Calculated properties

r2SCAN gives orthorhombic Ag4TeSe [Amm2] an E_form of -0.1 eV per atom. r2SCAN+rVV10 predicts that monoclinic C16H12FeN8 [C2/c] has an E_form of 0.1 eV per atom. r2SCAN predicts that tetragonal HfZr2Fe3 [P4/mmm] has an E_form of -0.1 eV per atom. r2SCAN gives tetragonal CaIr2GaSi [P4/nmm] an E_form of -0.9 eV per atom. r2SCAN gives tetragonal Fe5Ni2 [I4/mmm] an E_form of 0.0 eV per atom. r2SCAN+rVV10 predicts that tetragonal Cu2VSe4 [P-42m] has an E_form of -0.5 eV per atom. r2SCAN+rVV10 predicts that orthorhombic TlLaMgTe3 [Cmcm] has an E_form of -1.2 eV per atom. r2SCAN gives tetragonal La2TiPt3Ga4 [P-4m2] an E_form of -1.0 eV per atom.